Calculated properties

polar orthorhombic HfO2 with Ti substituting for 6.25% of the cations, (111) epitaxial film, +3% biaxial strain, alloy modeled by one Hf30Ti2O64 SQS by r2SCAN+rVV10 -> mean Ti charge state from Bader partitioning, positive for electron loss 2.36 e, mean Hf charge state from Bader partitioning, positive for electron loss 2.73 e, mean O charge state from Bader partitioning, positive for electron loss -1.36 e
non-polar orthorhombic (Pbcn) Hf0.5Zr0.5O2 with Ti on 6.25% of the cation sites, clamped to the polar phase's (111) plane at +3% biaxial strain, in its own lowest orientation, one quasi-random Hf15Zr15Ti2O64 cell by r2SCAN+rVV10 -> mean Ti charge state from Bader partitioning, positive for electron loss 2.37 e, mean Hf charge state from Bader partitioning, positive for electron loss 2.74 e, mean Zr charge state from Bader partitioning, positive for electron loss 2.70 e, mean O charge state from Bader partitioning, positive for electron loss -1.35 e